Computed values

According to r2SCAN ΔSCF, a Pt atom (bonded to 9 Pt at 2.73 to 2.83 Å; in the electrode's outer plane) in a stack of amorphous ZrO2 sandwiched between two Pt(111) electrodes (remark: atoms' shifts narrowly missed their lab check; one small model of the interface) has a Pt 4f core-level shift relative to the mean binding energy inside the electrode of -0.19 eV.
At the HSE06 ΔSCF on r2SCAN geometries level, Pt incorporated on the Hf sublattice (Pt_Hf) in ordered Hf0.5Zr0.5O2 (Pc) (polar orthorhombic phase, Hf and Zr in alternate (001) planes, charge 0, atom: Pt with 6 O at 2.00 to 2.11 Å, part of the defect) (remark: such values missed their lab check, which had only other elements) shows a Pt 4f BE shift referenced to the platinum-on-hafnium defect with charge -2 of 2.73 eV.